Crystal & Symmetry & Functional & Volume [Å³ per atom] \\
\hline
VMoO2 & R-3m & SOGGA & 10.3 \\
D03 Cu$_3$Al & - & SevenNet-0 (machine-learned potential) & 12.4 \\
orthorhombic Ti$_2$TaMoS$_8$ & Pmm2, orthorhombic & rev-vdW-DF2 & 18.8 \\
orthorhombic BaLaNO & Pca2$_1$, orthorhombic & DFT (PBEsol) & 22.9 \\